DFT (LDA) run on CaZrAs2 in R-3m finished: formation enthalpy = -1.26 eV per atom
revPBE run on CsAgF2 in R-3m finished: formation enthalpy = -1.92 eV per atom
PET-OMAD-S (machine-learned potential) run on Zn2Si2S3Te3 in C2/m (remark: doubtful: it includes the strain energy of another functional's geometry) finished: formation enthalpy = -0.25 eV per atom
revPBE+D3(BJ) run on InAlS3 in P63/mmc finished: formation enthalpy = -0.90 eV per atom
DFT-PBEsol run on Cd2SeSO8 in Amm2 finished: formation enthalpy = -1.16 eV per atom
optB88-vdW run on NiFe in P4mm, relaxed from Cmm2 (remark: doubtful: it includes the strain energy of another functional's geometry) finished: formation enthalpy = -0.02 eV per atom
LAK run on Co3Ir in Pmm2 (remark: doubtful: it includes the strain energy of another functional's geometry) finished: formation enthalpy = -0.04 eV per atom
MACE-MPA-0 (machine-learned potential) run on Ru2CoNi2Si10 in R3m finished: formation enthalpy = -0.37 eV per atom